DFT results

compound & system & functional & remark & ΔE$_{ads}$ prior to reaction (< 0 when bound) [eV] & E$_{rxn}$ (non-interacting products minus non-interacting reactants) [eV] & reaction energy from separated reactants to adsorbed products [eV] & desorption energy of the gas-phase product [eV] \\
\hline
α-cristobalite SiO2(101) with 4.9 single silanols per nm² & etch step (*CH2)SiF3 + HCl(g) → *CH3 + SiClF3(g) (HCl breaking the last Si-C back bond), 1.63 nm² cell & r2SCAN+rVV10 & not checked against measurements & -0.44 & -0.52 & -0.73 & 0.21 \\